DFT results

Compound	System	Method	Remark	Result
hybrid organosilica glass (SiCOH) with CH2 substituted for one in four bridging oxygens (simulation cell Si32C16O48H32)	reaction Si-C + H2 → Si-H + H-C of one molecule with one Si-C bond, at one 1.87 Å bond picked for a low product, with the attacked Si bonded to 2 O and 2 C, and the leaving C to 2 H and 2 Si at angles of 107°, 111° and 116° to the bond, with the molecule beside it, before it reacts	r²SCAN+rVV10	the glass is a bond-switching model	Si–C distance (attacked atom to leaving atom) 1.87 Å; distance from the molecule-derived attacking H to the attacked Si site 5.53 Å; H–H separation between the attacking and transferring atoms of the molecule 0.75 Å; distance of the transferred hydrogen atom from the leaving carbon atom 6.23 Å
amorphous SiOCN with 11% H (modelled as Si40O40N18C10H14)	reaction Si-C + HF → Si-F + H-C of one molecule with one Si-C bond, at one 1.84 Å bond picked for a low transition state, with the attacked Si bonded to 2 O, 1 N and 1 C, and the leaving C to 4 Si at angles of 96°, 103° and 119° to the bond, with the molecule beside it, before it reacts	r²SCAN+rVV10	the glass is a bond-switching model	Si–C distance (attacked atom to leaving atom) 1.84 Å; distance between the attacked Si and the F of the molecule 6.29 Å; distance between the F of the molecule and the transferred H 0.95 Å; distance of the transferred hydrogen atom from the leaving carbon atom 7.18 Å
hydrogenated amorphous silicon carbonitride (SiCN:H) with 39% H (modelled as Si36N22C28H54)	reaction Si-C + CH3OH → Si-OCH3 + H-C of one molecule with one Si-C bond, at one 1.9 Å bond picked as typical, with the attacked Si bonded to 1 N and 3 C, and the leaving C to 1 H and 3 Si at angles of 104°, 110° and 121° to the bond, in the product	r²SCAN+rVV10	the glass is a bond-switching model	Si–C distance (attacked atom to leaving atom) 2.70 Å; distance between the attacked Si and the O of the molecule 1.69 Å; distance between the O of the molecule and the transferred H 2.55 Å; distance of the transferred hydrogen atom from the leaving carbon atom 1.11 Å
a-SiOC (9 at.% C, H-free, Si42C10O64 supercell)	reaction Si-C + H2O → Si-OH + H-C of one molecule with one Si-C bond, at one 2.05 Å bond picked for a low transition state, with the attacked Si bonded to 2 O and 2 C, and the leaving C to 4 Si at angles of 100°, 101° and 113° to the bond, with the molecule beside it, before it reacts	r²SCAN+rVV10	the glass is a bond-switching model	Si–C distance (attacked atom to leaving atom) 2.06 Å; distance between the attacked Si and the O of the molecule 3.12 Å; distance between the O of the molecule and the transferred H 0.97 Å; distance of the transferred hydrogen atom from the leaving carbon atom 4.30 Å
organosilicate glass (SiCOH) with two methyl groups to three Si (modelled as Si27C18O45H54)	reaction Si-CH3 + H2 → Si-H + CH4 of one molecule with one Si-CH3 bond, at one 1.84 Å bond picked for a low transition state, with the attacked Si bonded to 3 O and 1 C, and the leaving C to 3 H and 1 Si at angles of 110°, 111° and 112° to the bond, with the molecule beside it, before it reacts	r²SCAN+rVV10	the glass is a bond-switching model	Si–C distance (attacked atom to leaving atom) 1.84 Å; distance from the molecule-derived attacking H to the attacked Si site 3.49 Å; H–H separation between the attacking and transferring atoms of the molecule 0.75 Å; distance of the transferred hydrogen atom from the leaving carbon atom 4.04 Å
non-crystalline SiCN hydrogenated to 21 at.% H (cell formula Si46N32C26H28)	reaction Si-C + HF → Si-F + H-C of one molecule with one Si-C bond, at one 1.91 Å bond picked as typical, with the attacked Si bonded to 2 N and 2 C, and the leaving C to 4 Si at angles of 98°, 118° and 137° to the bond, in the product	r²SCAN+rVV10	the glass is a bond-switching model; other bonds change too	Si–C distance (attacked atom to leaving atom) 3.01 Å; distance between the attacked Si and the F of the molecule 1.65 Å; distance between the F of the molecule and the transferred H 2.07 Å; distance of the transferred hydrogen atom from the leaving carbon atom 1.08 Å
hydrogenated amorphous silicon carbide (SiC:H) with 42% H (modelled as Si40C44H60)	reaction Si-C + NH3 → Si-NH2 + H-C of one molecule with one Si-C bond, at one 1.9 Å bond picked as typical, with the attacked Si bonded to 4 C, and the leaving C to 2 H and 2 Si at angles of 106°, 108° and 109° to the bond, in the product	r²SCAN+rVV10	the glass is a bond-switching model	Si–C distance (attacked atom to leaving atom) 3.64 Å; distance between the attacked Si and the N of the molecule 1.71 Å; distance between the N of the molecule and the transferred H 2.44 Å; distance of the transferred hydrogen atom from the leaving carbon atom 1.09 Å
amorphous SiBCN with 8% H (modelled as Si28B24N54C8H10)	reaction Si-C + H2 → Si-H + H-C of one molecule with one Si-C bond, at one 1.96 Å bond picked as typical, with the attacked Si bonded to 3 N and 1 C, and the leaving C to 1 B and 3 Si at angles of 80°, 108° and 134° to the bond, with the molecule beside it, before it reacts	r²SCAN+rVV10	the glass is a bond-switching model	Si–C distance (attacked atom to leaving atom) 2.01 Å; distance from the molecule-derived attacking H to the attacked Si site 1.89 Å; H–H separation between the attacking and transferring atoms of the molecule 0.76 Å; distance of the transferred hydrogen atom from the leaving carbon atom 1.79 Å
organosilicate glass (SiCOH) with one methyl group to each Si (modelled as Si22C22O33H66)	reaction Si-CH3 + HF → Si-F + CH4 of one molecule with one Si-CH3 bond, at one 1.84 Å bond picked as typical, with the attacked Si bonded to 3 O and 1 C, and the leaving C to 3 H and 1 Si at angles of 109°, 111° and 113° to the bond, with the molecule beside it, before it reacts	r²SCAN+rVV10	the glass is a bond-switching model	Si–C distance (attacked atom to leaving atom) 1.84 Å; distance between the attacked Si and the F of the molecule 4.81 Å; distance between the F of the molecule and the transferred H 0.95 Å; distance of the transferred hydrogen atom from the leaving carbon atom 3.46 Å